rVV10 gives ordered Hf0.6Ti0.4Se2 (space group C2/m, monoclinic) (remark: without LO-TO splitting) a highest optical phonon frequency at Γ of 271 cm⁻¹.

PBEsol gives Hg2MgSe2S (space group P1, triclinic) an aggregate shear-wave velocity VS of 1.506 km/s and an elastic Debye temperature θD of 169.3 K.